Simulation summary

The point defect Sc_Al in 2H-AlN (electrically neutral) was studied in r²SCAN + T-matrix (remark: not checked against measurements), where its phonon-scattering resonance frequency f_res equals 5.2 THz.

wurtzite AlN with Mg on 16.7% of the cation sites and Hf on 16.7% of the cation sites ((0001) film at -3% biaxial strain, one quasi-random Al32Mg8Hf8N48 cell) was studied in DFT (LDA) (remark: the same calculation in r2SCAN+rVV10 missed its lab check), where its high-frequency relative permittivity ε∞ perpendicular to c equals 5.16 and its high-frequency relative permittivity ε∞ along c equals 5.42.

Within RPBE-D3//r²SCAN+rVV10, EtCOOH adsorbed on fluorinated α-Al2O3(0001), with 15.3 bridging F per nm² (molecular adsorption, coverage 0.73 nm⁻²) (remark: not checked against measurements) is found to have an E_ads (negative for stable adsorption) of -0.31 eV.

Within r²SCAN+rVV10, a freestanding ZrO2 membrane with (001) faces and 6 cation layers, derived from the tetragonal P42/nmc polymorph (both surfaces with 1 × (2 Cl in place of one O) per 26 Å² cell each, indexed to a 3.6 Å × 3.6 Å × 5.2 Å cell) (remark: not checked against measurements) is found to have a polymorph energy of the bulk from which the slab was cut, measured from the monoclinic (P21/c) bulk of 60.9 meV per cation.

a 5-layer stack of MoS2 in AbA BcB CbC BcB AbA stacking (bottom-up stacking notation, uppercase anions) was studied in r²SCAN+rVV10, where its lattice constant a (taken from the isolated layer and kept fixed) equals 3.171 angstrom.

the aqueous half-reaction [MoOCl2(OH)2(H2O)]⁻ + e⁻ ⇌ [MoCl2(OH)4]²⁻ was studied in LC-ωPBE-D3(BJ)/SMD//B3LYP-D4 with no outer waters and a literature proton hydration energy (remark: the same calculation in ωB97M-V/SMD missed its lab check; the method's mean absolute error on like measurements is 0.44 V), where its standard reduction potential E° versus the standard hydrogen electrode equals -0.77 V.

the intermediate in the aqueous oxidation of the Si-Ge bond of SiH2(OH)-Ge(GeH3)3 (a cluster model of SiGe) by HO2⁻ (3 further explicit waters, etchant at 1 mol/L, multistep oxidation; at this point: adduct) was studied in B3LYP-D4/C-PCM, where its Si–Ge(leaving group) distance equals 2.618 angstrom.

Within harmonic transition-state theory on optB88-vdW//rev-vdW-DF2, cyclo[CH(O)CH2CHCHCHCHCH2CH]* + O* → cyclo[C(O)CH2CHCHCHCHCH2CH]* + OH* on Cu(111) (remark: the same calculation in rev-vdW-DF2 missed its lab check on barriers) is found to have a lg(kf/s⁻¹) at 200 °C, site-normalised, unit coverages of 3.0, a lg(kf/s⁻¹) at 300 °C, site-normalised, unit coverages of 4.9, a lg(kf/s⁻¹) at 400 °C, site-normalised, unit coverages of 6.3 and a base-10 logarithm of the per-site reverse rate constant in s⁻¹ at 300 °C and unit coverages of -4.0.

The band of the antisymmetric Si-H stretch of SiH2 bonded to Si (one mode per cell) at the reacting site after the step Si2H6(g) → Si2H5* + H* (at the two atoms of one dimer (bare Si and bare Si)) on bare silicon (001) surface with a 2×1 reconstruction (cell covering 2.4 square nanometres) was studied in rev-vdW-DF2 (remark: not checked against measurements; the product may have lower forms), where its integrated IR absorption intensity per cell, polarised along the surface normal equals 43 km/mol.

the reaction CoCp2(g) + 13/4 Al(C2H5)3(g) → CoAl(s) + 9/4 Al(C2H5)2Cp(g) + 11/8 C2H4(g) + 13/4 C2H6(g) was studied in RPBE//rev-vdW-DF2 (remark: this method missed its lab check, putting depositions too far uphill), where its ΔE_elec of reaction equals -2.88 eV, its Gibbs reaction energy at 200 °C, all gases at 1 bar each equals -4.16 eV, its Gibbs reaction energy at 300 °C, all gases at 1 bar each equals -4.42 eV and its Gibbs reaction energy at 400 °C, all gases at 1 bar each equals -4.67 eV.

Within DFT-r2SCAN, an O atom (bonded to 1 In, 1 Ga and 2 Zn; to 1 In and 3 Zn without the defect; 3.68 Å from the defect) at an O vacancy holding one H (charge -1; as H on metal; the missing O was bonded to 1 Ga and 2 Zn; nearest metals Ga at 1.6 Å, Zn at 2.4 Å, Zn at 2.8 Å, Zn at 3.3 Å and Ga at 3.3 Å) in low-density amorphous InGaZnO4 (5.53 g/cm³) (remark: not checked against measurements; a learned potential made the glass; metals trap two of the electrons, and in HSE06 such forms are almost never as stable as charge +1; without the cell's charged background, about 0.2 eV higher per unit of positive charge; with the core hole its sign may differ) is found to have an O 1s binding energy shift without final-state effects, relative to the O average in the defect-free film of -0.09 eV and a defect-induced initial-state shift in the O 1s binding energy of the same atom of -0.86 eV.

Within ωB97X-D3(BJ), the reactant complex of the gas-phase abstraction Ni(dmap)2 + H → Ni(CH3N(CH3)CH2CH(CH2)O)(dmap) + H2 (doublet; dmap: 1-dimethylamino-2-propoxide) is found to have a C-H bond length (bond that breaks during the reaction) of 1.10 angstrom, a C-H MBO (bond broken on reaction) of 0.95, an internuclear distance R(H–H) of the bond created by the reaction of 2.31 angstrom and a H–H Mayer bond order (bond formed in the reaction) of 0.00.